DFT results

[optB88-vdW//r2SCAN+rVV10] a-SiO2 (4.1 OH/nm²) bearing O-WCl4* from O-H* + WCl5 → O-WCl4* + HCl, reaction WCl4* + H2 → WHCl3* + HCl, 1.45 nm² periodic slab model (remark: not checked against measurements; one patch of a glass that a learned potential made; the precursor's own reaction is doubtful; the slab has a lower form): E(adsorbed products) − E(separated reactants) = 0.82 eV, ΔE_rxn (separated reactants → separated products) = 1.33 eV, ΔE_des (gaseous product) = 0.51 eV
[optB88-vdW//r2SCAN+rVV10] amorphous Si2N2O surface terminated with 1.7 NH2, 3.4 OH and 3.4 NH groups per nm², reaction N-H* + Ru(dmbd)(CO)3 → N-Ru(CO)3(dmbd·H)* (Ru(dmbd)(CO)3 = tricarbonyl(2,3-dimethylbutadiene)ruthenium), 1.18 nm² periodic slab model (remark: not checked against measurements; its edge-sharing tetrahedra may be unusually reactive; one patch of a glass that a learned potential made; the slab has a lower form): E(adsorbed products) − E(separated reactants) = 0.47 eV
[rev-vdW-DF2//r2SCAN+rVV10] OH-terminated monoclinic HfO2(-111) (2.3 terminal and 2.3 bridging OH nm⁻²), reaction O-H* + Ru(dmbd)(CO)3 → O-Ru(CO)3(dmbd·H)* (Ru(dmbd)(CO)3 = tricarbonyl(2,3-dimethylbutadiene)ruthenium), 1.31 nm² periodic slab model (remark: not checked against measurements): E(adsorbed products) − E(separated reactants), with the surface annealed = -0.21 eV
[optB88-vdW//r2SCAN+rVV10] bare Cu(110), reaction [C6H6N]* + MoCl5 → Cl* + [C6H6N]MoCl4* at a full inhibitor layer of aniline (bound by aniline → C6H6N* + ½ H2; 3.7 per nm²), 1.08 nm² cell (remark: not checked against measurements): E(adsorbed products) − E(separated reactants) = -1.20 eV
[optB88-vdW//r2SCAN+rVV10] a-Si3N4 with 4.3 NH2/nm² and 4.3 NH/nm², reaction N-H* + Al(iBu)3 → N-Al(iBu)2* + isobutane (Al(iBu)3 = triisobutylaluminium), 2.33 nm² periodic slab model (remark: not checked against measurements; its edge-sharing tetrahedra may be unusually reactive; one patch of a glass that a learned potential made; the slab has a lower form): E(adsorbed products) − E(separated reactants) = -3.05 eV, ΔE_rxn (separated reactants → separated products) = -2.50 eV, energy of the separated products relative to the separated reactants, with surface annealing = -2.63 eV, ΔE_des (gaseous product) = 0.55 eV
[optB88-vdW//r2SCAN+rVV10] NH2/H-terminated Si(100)-(2×1) (one of each per dimer, all NH2 on the same side of the dimer row), reaction Si-H* + Ru(tmm)(CO)3 → Si-Ru(CO)3(tmm·H)* (Ru(tmm)(CO)3 = tricarbonyl(trimethylenemethane)ruthenium) at a full inhibitor layer of butanethiol (bound by BuSH + NH2* → C4H9S* + NH3; 3.4 per nm²), 1.18 nm² periodic slab model (remark: not checked against measurements): E(adsorbed products) − E(separated reactants) = 0.18 eV
[RPBE//r2SCAN+rVV10] Co(0001) surface with a full monolayer of hydrogen adsorbed at fcc sites, reaction Mo(CO)6 → Mo(CO)5* + CO*, 0.84 nm² periodic slab model (remark: not checked against measurements): E(adsorbed products) − E(separated reactants) = 1.76 eV
[optB88-vdW//r2SCAN+rVV10] bare Mo(110), reaction [C4H9S]* + AlCl3 → Cl* + [C4H9S]AlCl2* at a full inhibitor layer of butanethiol (bound by BuSH → C4H9S* + ½ H2; 5.9 per nm²), less one molecule per cell,, 1.54 nm² cell (remark: not checked against measurements; other bonds change too): E(adsorbed products) − E(separated reactants) = -1.82 eV
[RPBE//r2SCAN+rVV10] bare TiN(100) surface, reaction Ru(EtCp)(NC4H4) → C11H12NRu* + H* (by C-H scission, on the surface's metal atoms; Ru(EtCp)(NC4H4) = (ethylcyclopentadienyl)(pyrrolyl)ruthenium), 1.16 nm² periodic slab model (remark: not checked against measurements): E(adsorbed products) − E(separated reactants) = 1.06 eV
[optB88-vdW//r2SCAN+rVV10] amorphous MoO3 with 4.1 OH per nm² (a model of molybdenum's native oxide), carrying the product of O-H* + Ru(dmpd)2 → O-Ru(dmpd)* + Hdmpd, reaction Ru(dmpd)* + H2 → RuH* + Hdmpd, 1.46 nm² cell (remark: not checked against measurements; its electronic state is in doubt; one patch of a glass that a learned potential made; the precursor's own reaction is doubtful): ΔE_rxn (separated reactants → separated products) = 2.07 eV
[optB88-vdW//r2SCAN+rVV10] pristine W(110), reaction [C4H9O3P]H* + MoF6 → [C4H9O3P]MoF5* + HF at a full inhibitor layer of butylphosphonic acid (bound by BuPO3H2 → PC4H10O3* + ½ H2; 5.4 per nm²), less one molecule per cell,, 1.48 nm² periodic slab model (remark: not checked against measurements; the reference layer relaxed to a lower form): ΔE_rxn (separated reactants → separated products) = -2.56 eV
[r2SCAN+rVV10] pristine Ru(0001), reaction [C12H28NSi]* + HfCl4 → Cl* + [C12H28NSi]HfCl3* at a full inhibitor layer of (dimethylamino)dimethyl(octyl)silane (bound by SiMe2(nOct)(NMe2) → SiC12H28N* + ½ H2; 1.9 per nm²), 1.57 nm² periodic slab model (remark: not checked against measurements): E(adsorbed products) − E(separated reactants) = 0.15 eV
[rev-vdW-DF2//r2SCAN+rVV10] native-oxide model for ruthenium consisting of a disordered RuO2 layer on Ru(0001) with 3.8 OH per square nanometre, reaction RuCp2 → Ru(C5H5)* + C5H5* (RuCp2 = bis(cyclopentadienyl)ruthenium), 1.57 nm² periodic slab model (remark: not checked against measurements; its electronic state is in doubt; one patch of a glass that a learned potential made): E(adsorbed products) − E(separated reactants), with the surface annealed = -0.35 eV
[rev-vdW-DF2//r2SCAN+rVV10] hydroxylated monoclinic ZrO2(-111), with 4.5 bridging OH per nm², carrying the product of O-H* + Ru(EtCp)(NC4H4) → O-Ru(EtCp)* + pyrrole, reaction Ru(EtCp)* + H2 → RuH(EtCp)* + H* (with that H on an atom that held the fragment), 1.33 nm² periodic slab model (remark: not checked against measurements; the precursor's own reaction is doubtful): E(adsorbed products) − E(separated reactants) = -0.69 eV
[optB88-vdW//r2SCAN+rVV10] amorphous WO3 with 4.1 OH per nm² (a model of tungsten's native oxide), reaction C5H13O3Si* + H* → C5H14O3Si at a full inhibitor layer of trimethoxy(propyl)silane (bound by Si(nPr)(OMe)3 + H* → SiC5H13O2* + CH4O; 2.0 per nm²), 1.46 nm² cell (remark: r2SCAN+rVV10 missed its lab check on layers' densities and losses; one patch of a glass that a learned potential made; other bonds change too; the reference surface relaxed to a lower form): ΔE_rxn to the separated products = 2.65 eV, ΔE_des (gaseous product) = 2.01 eV
[optB88-vdW//r2SCAN+rVV10] distorted bare cubic TaN(100) surface, reaction Hf(NMe2)4 → C8H23HfN4* + H* (by C-H scission, on the surface's metal atoms; Hf(NMe2)4 = tetrakis(dimethylamido)hafnium) at a full inhibitor layer of 3-hexyne (bound by hexyne → C6H9* + ½ H2; 3.2 per nm²), 1.54 nm² periodic slab model (remark: not checked against measurements; a product has no bond to the surface, and might desorb; its electronic state is in doubt; the ideal slab's distortion is peculiar to this cell): E(adsorbed products) − E(separated reactants) = 0.06 eV
[HSE06-D3(BJ)//r2SCAN+rVV10] Si0.5Ge0.5(100) terminated with OH on the Si atom and H on the Ge atom of every dimer, on alternate sides of the row, reaction Ru(EtCp)2 → Ru(EtCp)* + EtCp* (with further changes of bonds, opening one of the surface's Si-Ge bonds; Ru(EtCp)2 = bis(ethylcyclopentadienyl)ruthenium), 1.22 nm² periodic slab model (remark: not checked against measurements; one random arrangement of the alloy): E(adsorbed products) − E(separated reactants) = 1.20 eV